First-principles data

- orthorhombic PrScO3, for T = 600 K: r2SCAN phonon frequency at which cumulative κ_lat reaches 50% of the total 57 cm-1, phonon frequency at which cumulative κ_lat reaches 90% of the total 251 cm-1